{"compound": "reaction Ru(acac)2(CO)2* → Ru(acac)(CO)2* + acac* on Ru(10-15) precovered with 4.1 CH3 per nm²", "system": "1.69 nm² cell, acac: acetylacetonate", "method": "harmonic transition-state theory on optB88-vdW//rev-vdW-DF2", "remark": "the same calculation in rev-vdW-DF2 missed its lab check on clean surfaces' barriers; any barrier to entering the layer is left out; DFT didn't follow the whole path; may be too fast, as any rise to the separated fragments isn't counted", "base-10 logarithm of the reaction probability per incident gas molecule at 300 °C, if not blocked by the layer": 0.0}
{"compound": "the reaction N2H4* → 2 NH2* on Mo(321) precovered with 1.2 PhEt per nm²", "system": "1.67 nm² cell, PhEt: ethylbenzene", "method": "harmonic transition-state theory on optB88-vdW//rev-vdW-DF2", "remark": "the same calculation in rev-vdW-DF2 missed its lab check on clean surfaces' barriers; any barrier to entering the layer is left out", "base-10 logarithm of the reaction probability per incident gas molecule at 300 °C, if not blocked by the layer": 0.0}